Simulation summary

| compound | case | functional | remark | relative change in theoretical tensile strength from the clean GB [%] |
|---|---|---|---|---|
| interstitial O at the Σ9 (114)[1-10] symmetric tilt grain boundary in bcc Mo | one O atom per 0.21 nm² of boundary, pulled along its normal at 0 K with the lateral lattice held, 36-site bicrystal 4.5 Å across at its narrowest with boundaries 14 Å apart | r2SCAN meta-GGA | not checked against measurements | -20.2 |